First-principles data

Within r²SCAN with half a core hole, an O atom (neighbours Ga at 1.89 Å (which has 4 O), In at 2.06 Å (5 O), In at 2.16 Å (6 O)) in reduced-density amorphous InGaZnO4 (ρ = 5.53 g cm⁻³) (melt-quench model no. 6, without defects, 1 eV smearing, energy calibration from the experimental ZnO peak position) (remark: such values missed their lab check; a learned potential made the glass) is found to have an oxygen K-edge XAS onset (0.25 Mb cross-section threshold) of 531.56 eV, a centre of gravity of the oxygen K-edge X-ray absorption spectrum over 528–548 eV of 538.52 eV, an energy of the 1st of 3 peaks in the oxygen K-edge X-ray absorption spectrum of 533.7 eV, an O K-edge NEXAFS peak energy (2nd peak out of 3) of 536.9 eV and an O K-edge photoabsorption peak location (no. 3 of 3) of 545.4 eV.
Within r²SCAN with a full core hole, an O atom (neighbours Ga at 1.85 Å (which has 5 O), Zn at 1.93 Å (5 O), In at 2.06 Å (6 O)) in amorphous oxide with a metal composition of In:Ga:Zn = 1:2:1 (melt-quench model no. 8, without defects, 1 eV smearing, energy calibration from the experimental ZnO peak position) (remark: such values missed their lab check; a learned potential made the glass) is found to have an oxygen K-edge XAS onset (0.25 Mb cross-section threshold) of 532.27 eV, a centre of gravity of the oxygen K-edge X-ray absorption spectrum over 528–548 eV of 538.49 eV, an energy of the 1st of 2 peaks in the oxygen K-edge X-ray absorption spectrum of 534.3 eV and an O K-edge NEXAFS peak energy (2nd peak out of 2) of 545.8 eV.
An O atom (neighbours Zn at 1.95 Å (which has 4 O), Zn at 1.96 Å (4 O), Zn at 2.01 Å (4 O), In at 2.28 Å (7 O)) in amorphous In-Zn oxide (In:Zn = 1:2) (defect-free, quenched sample 3, 1 eV broadening, energy scale calibrated to ZnO's measured peak) was studied in r²SCAN with half a core hole (remark: such values missed their lab check; a learned potential made the glass), where its oxygen K-edge XAS onset (0.25 Mb cross-section threshold) equals 531.57 eV, its centre of gravity of the oxygen K-edge X-ray absorption spectrum over 528–548 eV equals 538.70 eV, its energy of the 1st of 2 peaks in the oxygen K-edge X-ray absorption spectrum equals 534.0 eV and its O K-edge NEXAFS peak energy (2nd peak out of 2) equals 538.0 eV.
Within LAK with a full core hole on r²SCAN geometries, an O atom (neighbours Ga at 1.85 Å (which has 4 O), Ga at 1.86 Å (4 O), In at 2.21 Å (4 O)) in a-In-Ga-O (cation ratio In:Ga = 2:1) (melt-quench model no. 1, without defects, 1 eV smearing, energy calibration from the experimental ZnO peak position) (remark: such values missed their lab check; a learned potential made the glass) is found to have an oxygen K-edge XAS onset (0.25 Mb cross-section threshold) of 532.46 eV, a centre of gravity of the oxygen K-edge X-ray absorption spectrum over 528–548 eV of 538.50 eV, an energy of the 1st of 3 peaks in the oxygen K-edge X-ray absorption spectrum of 534.4 eV, an O K-edge NEXAFS peak energy (2nd peak out of 3) of 537.1 eV and an O K-edge photoabsorption peak location (no. 3 of 3) of 545.0 eV.